Calculated properties

We ran r²SCAN+rVV10 on the reaction SiH2CH3* → SiH(CH3)* + H* (decomposition of an adsorbed fragment; the group's H moves to a surface Si atom that is bonded to its site, and its Si atom bonds to a surface Si atom that is bonded to its site) at neighbouring atoms of two dimers in one row (Si-SiH2CH3 and Si-H) on Si(001) 2×1 surface without co-adsorbates (surface cell area 2.36 nm²) (remark: a bare dimer is flat rather than buckled in some state) and found that its ZPE contribution to the activation energy is -0.03 eV and its ZPE contribution to the reaction energy ΔE is 0.00 eV.